1. high-temperature clinoenstatite (MgSiO3) (space group C2/c), cobalt substitutional on magnesium (Co_Mg), site multiplicity 4, Wyckoff letter e, coordinates 0 0.1 0.25: r2SCAN with HSE06 band edges (remark: further charges may be stable) (+2/+1) defect level above the top of the valence band 0.06 eV, (+2/+1) defect level below the bottom of the conduction band 6.52 eV, (+1/0) defect level above the top of the valence band 1.96 eV, donor ionization energy (+1/0) 4.62 eV, acceptor ionization energy (0/-1) 5.67 eV, (0/-1) defect level below the bottom of the conduction band 0.91 eV
2. Ba3HfF10 (space group Cmcm), hydrogen interstitial (H_i): r2SCAN with HSE06 band edges (+1/-1) defect level above the top of the valence band 5.85 eV, (+1/-1) defect level below the bottom of the conduction band 3.11 eV